DFT results

compound; space group; system; functional; remark; result
In2Au2SbAs2P; Pmm2; -; PET-OMat-S (machine-learned potential); without LO-TO splitting; highest zone-center phonon 327 cm⁻¹
Na2 O8 V3 Zn1; R3̄m; -; PBE+U; -; magnetic moment 0.21 μB per atom
gamma′-NbCo₃; -; -3% isotropic strain within the (001) plane; AM05; -; "density of states within about 0.2 eV of the Fermi level 1.053 states/eV per atom; mean Fermi velocity 2.598 10⁵ m/s; energy relative to the unstrained cell 27.38 meV/atom; mean in-plane stress, positive in tension -13.70 GPa"
Al3 B1 N6 Sc2; P3m1; -; r²SCAN; -; hole mass (harmonic mean over directions) 1.437 m_e
In2 S1 Se1; P6̄m2; -; DFT-LDA; doubtful: the gap is so narrow that the bands may be inverted; electron effective mass 0.07 electron masses
Sn2Si3C4Ge; R3m; at 1.5 GPa; optB88-vdW; -; theoretical band gap 0.00 eV
Sc4InN5; Immm; -; PET-OMat-S+D3(BJ) (machine-learned potential); -; "shear modulus (Hill average) 138.3 GPa; Young's modulus (Hill average) 337.1 GPa"
Cd2 Hg1 S2 Se1; P3m1; +1.6% isotropic strain within the (0001) plane; optB86b-vdW; -; theoretical band gap 0.00 eV